## Ca<sub>3</sub>Ir<sub>4</sub>Ge<sub>4</sub> (Immm)
r2SCAN results
interband ε<sub>2</sub> at 3 eV: 9.6
interband ε<sub>2</sub> at 5 eV: 5.4

## CuBr (Fm-3m)
HSE06 results
calculated energy gap: 1.99 eV
expt.: CuBr (sphalerite, F-43m): band gap 2.96 eV (298 K)

## KNaCeF<sub>6</sub> (P-3)
HSE06 results
calculated energy gap: 4.57 eV

## AgAuZn4 (C2/m)
r2SCAN results
plasma frequency: 7.97 eV
RMS Fermi velocity: 13.1 ×10⁵ m/s
electrical resistivity times electron MFP: 10.7 ×10⁻¹⁶ Ω m²
minimum unscreened plasma frequency: 6.72 eV
maximum plasma frequency: 8.69 eV
ρ × λ (best axis): 9.11 ×10⁻¹⁶ Ω m²

## MnNi<sub>9</sub>Al<sub>2</sub> (P4/mmm)
r2SCAN results
Mn 3d partial density of states at the Fermi level per eV per Mn atom: 0.38
Ni 3d partial density of states at the Fermi level per eV per Ni atom: 0.54
Al 3p partial density of states at the Fermi level per eV per Al atom: 0.16

## K<sub>8</sub>PaO<sub>6</sub> (R-3)
r2SCAN+rVV10 results
nearest-neighbour bond length d(Pa–O): 2.23 Å
nearest-neighbour bond length d(K–O): 2.53 Å

## FrAl(NH<sub>2</sub>)<sub>4</sub> (P4/n)
r2SCAN + spin-orbit coupling results
magnitude of the valence-band spin splitting: 0.00 meV
valence-band spin-splitting constant: 0.00 eV Å
conduction-electron spin splitting: 0.00 meV
spin-splitting coefficient α<sub>CB</sub>: 0.00 eV Å

## Ba₂CeReO₆ (C2/m)
r2SCAN+U results
magnitude of the Re quadrupole coupling constant: 23.3 MHz
highest-frequency Re NQR line: 6.84 MHz